Calculated properties

We ran MACE-MPA-0 (machine-learned potential) on Li_Au in Au₃Co₂Hf₃ (space group P6̄2m, #189) (1/9 substitution) and found that its substitutional energy is 0.91 eV.

When Vac_N× (site 1 of 5) in N₅Nb₃TaV (space group Amm2, #38) (50-atom supercell) is calculated with r2SCAN, the density of states within about 0.4 eV of the Fermi energy is 0.185 states/eV per atom.

We ran LDA on the Ag₂Al₂Cu(101̄1) surface (space group R3̄m, #166) (9.9 Å thin film) and found that its density of states within about 0.2 eV of the Fermi energy is 0.325 states/eV per atom.

When the AlCuNi(010) surface (space group Cmcm, #63) (17.6 Å thin film) is calculated with HSEsol, the theoretical band gap is 0.00 eV.

We ran r2SCAN on the As₂Ga₃P(010) surface (space group Cmc2₁, #36) (10.2 Å thin film) and found that its theoretical band gap is 1.33 eV.

When Pt substituting for Ti in ilmenite NiTiO3 (space group R-3) (1 in 8) is calculated with r2SCAN, the net spin magnetization integrated over the cell is 16 Bohr magnetons and the largest single-site spin moment (m_max) is 1.650 Bohr magnetons.

We ran r2SCAN+rVV10 on CuMn₂Pt (space group F222, #22) (remark: not the ground state) and found that its net magnetic moment μ is 2.10 μ_B/atom.

We ran rVV10 on TaWS3Se (space group Pm) and found that its density of states within about 0.4 eV of the Fermi energy is 0.489 states/eV per atom.

In the lab, TiS (P63/mmc) shows a formation enthalpy of -65 kcal/mol (298 K). When TiS (space group I41md) is calculated with rev-vdW-DF2 (remark: doubtful: it includes the strain energy of another functional's geometry), the formation energy from the elements is -1.66 eV atom⁻¹.

When V_Br× in Br₂Sr₂Te (space group P3̄m1, #164) (30-atom host supercell, chemical potentials taken from the elemental phases) is calculated with r2SCAN+D3(BJ), the formation energy is 4.38 eV.

We ran MACE-MPA-0 (machine-learned potential) on the AlPtY₂(110) surface (space group P4/mmm, #123) (12.5 Å thin film) and found that its surface energy γ is 1.01 J/m2.

When V_O× in K₂NbO₆Ru (space group Fm3̄m, #225) (30-atom supercell) is calculated with HSE06, the density of states within about 0.4 eV of the Fermi energy is 0.272 states/eV per atom.

As measured, bulk LiI (rock salt, Fm-3m) has a band gap of 6.1 eV (mostly low-temperature values). When the (110) surface of LiI (space group Fm-3m) (4.2 Å film) is calculated with evGW0@r2SCAN (remark: doubtful), the theoretical band gap is 7.19 eV.

We ran HSE06 on V_B× in B₂Ba₂MgS₆ (space group C2/m, #12) (33-atom supercell) and found that its mean outward relaxation of the nearest neighbours around the defect is -0.355 angstrom and its largest displacement magnitude among host-lattice atoms is 1.443 angstrom.

When the (11-20) surface of Ga3N2P (space group P3m1) (10.2 Å film) is calculated with PBEsol, the EA is 4.46 eV.

When VPtB (space group Cmcm) is calculated with HSE06, the theoretical band gap is 0.00 eV.

When a zinc substitutional on boron in chalcopyrite CuBS$_2$ (1 in 10) is calculated with r2SCAN, the a-axis lattice constant is 5.011 angstrom, the lattice constant c is 9.232 angstrom, the avg. dopant–NN distance (4 neighbors) is 2.251 angstrom and the volume change per atom is 3.048 %.

When a 2D form of FGaS (space group Pnnm, #58) (3L) is calculated with HSE06+D3, the VBM depth below vacuum is 9.45 eV.

We ran r2SCAN on the CaLaSi₂(001) surface (space group Cmcm, #63) (16.4 Å thin film) and found that its surface energy γ is 1.00 J/m2.

When the Au₂Mg₃Pt(101) surface (space group P4/mmm, #123) (6.0 Å thin film) is calculated with BEEF-vdW, the work function Φ is 4.01 eV.

When Sn_Si in Sc₃SiTe₂ (space group C2/m, #12) (1/6 substitution) is calculated with GAM, the density of states within about 0.4 eV of the Fermi energy is 0.416 states/eV per atom.

We ran HSE06 on OsV (space group Pm3̄m, #221) (remark: doubtful: a missing or small moment may come from starting with too little spin, or none) and found that its density of states within about 0.4 eV of the Fermi energy is 0.959 states/eV per atom.

When the Al₂AsGa₄Sb₅(100) surface (space group C2, #5) (19.2 Å thin film) is calculated with HSE12s, the EA is 3.98 eV.

When As_P× (site 2 of 2) in As₂La₆P₃S (space group C2/m, #12) (36-atom host supercell, chemical potentials taken from the elemental phases) is calculated with PBEsol, the formation energy is 0.11 eV.

We ran r2SCAN on Ga_Cd in wurtz-stannite CdCu₂S₄Si (1/4 substitution) and found that its net spin magnetization integrated over the cell is 1 Bohr magnetons and its largest single-site spin moment (m_max) is 0.244 Bohr magnetons.

When GaInPd₉Ta (space group I4/mmm, #139) is calculated with MACE-MPA-0 (machine-learned potential), the average volume per atom is 15.8 Å³/atom.

We ran HSEsol on the ordered Sn₀.₅Ge₀.₅(0001) surface (space group P6₃/mmc, #194) (H-terminated 14.1 Å slab) and found that its theoretical minimum direct energy gap is 0.379 eV.

We ran PBEsol on FeMn₅Pt₄ (space group Amm2, #38) (remark: doubtful) and found that its crystallographic density Dx is 13.79 g cm⁻³, its ⟨dNN⟩ is 2.496 angstrom, its a-axis lattice constant is 4.288 angstrom, its b-axis length is 2.878 angstrom, its lattice constant c is 21.68 angstrom and its average distance between Mn and its 12 nearest neighbours is 2.665 angstrom.

We ran MS-B86bl on Si_Mg× in MgNiSi (space group P4/nmm, #129) (48-atom host supercell, chemical potentials taken from the elemental phases) (remark: doubtful: it includes the strain energy of another functional's geometry) and found that its formation energy is 0.90 eV.

When Pt_Pd in Al₃IrPd₂Y₃ (space group P31m, #157) (1/6 substitution) is calculated with PET-MAD-S 1.6 (machine-learned potential), the substitutional energy is -0.96 eV.

When H substituting for O (site 2 of 3) in K6Fe2O5 (space group Cm) (1 in 10) is calculated with r2SCAN, the theoretical width of the largest electronic gap close to EF is 1.086 eV and the theoretical HOMO-LUMO gap is 1.086 eV.

We ran HSE06 on the ordered Cd₀.₅Zn₀.₅S(100) surface (space group Pmn2₁, #31) (7.9 Å thin film) and found that its theoretical band gap is 3.21 eV.